At the MACE-MPA-0+D3(BJ) (machine-learned potential) level, a sheet of Sb4AsTe4Br (Cm, monoclinic) (1-layer-thick film) shows a formation energy of -0.09 eV per atom.
According to r²SCAN+SOC, ZnSiBi2 (R3m, rhombohedral) (remark: doubtful: it includes the strain energy of another functional's geometry) has a formation energy of 0.28 eV per atom.
At the MACE-MPA-0 (machine-learned potential) level, Y2Lu2S3O3 (C2) shows a formation energy of -2.75 eV per atom.
According to optB88-vdW, TiWSi4 (F222, orthorhombic) (remark: doubtful: it includes the strain energy of another functional's geometry) has a formation energy of -0.22 eV per atom.
Experimentally, SnO2 (rutile, P42/mnm) has a formation enthalpy of -138.8 kcal/mol, or -2.006 eV/atom. At the MACE-MPA-0 (machine-learned potential) level, pyrite-type SnO2 (Pa-3) shows a formation energy of -1.72 eV per atom.
According to LDA, GaAl5P6 (Pmm2, orthorhombic) has a formation energy of -0.60 eV per atom.
At the LDA level, NbWS4 (Cm) (remark: doubtful: it includes the strain energy of another functional's geometry) shows a formation energy of -1.10 eV per atom.
According to r²SCAN+rVV10, Ge2SbGaTe5 (P3m1, trigonal) (remark: doubtful: it includes the strain energy of another functional's geometry) has a formation energy of -0.08 eV per atom.
According to SevenNet-l3i5 (machine-learned potential), ZnGeO3 (C2/c, monoclinic) has a formation energy of -1.55 eV per atom.
At the PBE level, SbGaSe2Te (R3m) (remark: doubtful: it includes the strain energy of another functional's geometry) shows a formation energy of -0.25 eV per atom.
According to PBE, In5GaN6 (P31m, trigonal) (remark: doubtful: it includes the strain energy of another functional's geometry) has a formation energy of 0.04 eV per atom.
According to vdW-DF2, Ta2VC3 (Immm, orthorhombic) (remark: doubtful: it includes the strain energy of another functional's geometry) has a formation energy of -0.54 eV per atom.